Compound & Space group & Method & Migration barrier for Li by vacancies along the easiest path, by HSE06 [eV] \\
\hline
lithium iron vanadium oxide LiFeVO₄ & P4₃22, no. 95 & a search for hops corrected in HSE06 (with a learned potential, which alone relaxed some or all structures) & 0.25 \\